{"formula": "polar orthorhombic (Pca21) ZrO2 with Sc on 6.25% of the cation sites and compensating vacancies on 1.56% of the O sites", "case": "film constrained in plane to the (111) net of the polar phase, biaxially strained by 0%, own lowest-energy orientation, alloy modeled by one Zr30Sc2O63 SQS", "xc": "r2SCAN", "remark": "not checked against measurements", "shortest edge of the pseudocubic cell [Å]": 5.076, "middle edge of the pseudocubic cell [Å]": 5.106, "longest edge of the pseudocubic cell [Å]": 5.274}
{"formula": "W at the Σ3 symmetric tilt boundary with (112) boundary plane and [1-10] tilt axis in fcc Ir", "case": "on an Ir site at a distance of 3.7 Å from the grain boundary plane, 1 solute atom per 0.72 nm² of boundary", "xc": "r2SCAN", "remark": "this method missed its lab check", "segregation energy from a substitutional site in bulk Ir (negative if bound) [eV]": 0.18}